DFT results

WAlLaO6 in P312, No. 149 was studied in GAM (remark: doubtful), where its hole mass (harmonic mean over directions) equals 2.338 m_e.
Hf2CaSrO6 in P4/mmm, No. 123 (using the SrPbHf2O6 cell parameters) was studied in MS2 (remark: doubtful), where its hole mass (harmonic mean over directions) equals 1.277 m_e.
Within BEEF-vdW, BiCuRb2Cs3Sb in R3m, No. 160 (remark: doubtful) is found to have a hole mass (harmonic mean over directions) of 1.196 m_e.
BeCuGaS3 in Cc was studied in r2SCAN meta-GGA (remark: doubtful), where its hole mass (harmonic mean over directions) equals 0.812 m_e.